DFT results

Crystal, Space group, Case, Functional, Remark, Result
Bi3SbSeTe5, R3m, +1% biaxial strain in the (0001) plane, HSE06+D3, -, theoretical Eg^dir 0.703 eV; E_strained − E_unstrained 1.469 meV per atom; avg. in-plane stress (+ = tension) 0.719 GPa
C24H20O4, #14, -, HSE06+D3(BJ), -, theoretical Eg^dir 0.926 eV
SrBiO3, P21/c, +1.5% biaxial strain in the (010) plane, M06-HF, -, theoretical Eg^dir 7.659 eV; median energy of optical transitions 12.86 eV
CAl4F6O, #160, -, HSE06+D3(BJ), -, theoretical Eg^dir 3.615 eV
GeBiGaTe4, -, freestanding sheet, r2SCAN, doubtful: the gap is so narrow that the bands may be crossed or inverted, theoretical Eg^dir 0.514 eV
lutetium sulfide (Lu2S3), #166, -, r2SCAN, -, theoretical Eg^dir 2.929 eV
ZrFe2Sn intermetallic, #225, -, HSEsol, -, theoretical Eg^dir 1.643 eV
Mg2MnN3, P-1, -, HSE06, -, theoretical Eg^dir 2.088 eV; largest local spin magnetic moment μ_spin 1.709 μ_B
yttrium silver oxide (YAgO2), #194, -, PBE0, -, theoretical Eg^dir 5.126 eV
zircon-type LuAsO4, -, -, DD-PBE0, -, theoretical Eg^dir 6.886 eV; median energy of optical transitions 13.19 eV
Cd2Mg6S5Te3, #156, -, B3LYP, -, theoretical Eg^dir 1.744 eV
AuAgC4P4, #13, -, r2SCAN, -, theoretical Eg^dir 1.429 eV